1. TaWMo2 in P4/mmm: HSE06 (remark: doubtful: it includes the strain energy of another functional's geometry) E<sub>f</sub> -0.15 eV per atom
2. AlCa<sub>6</sub>Zn in #139: r²SCAN+rVV10 (remark: doubtful: it includes the strain energy of another functional's geometry) E<sub>f</sub> -0.11 eV per atom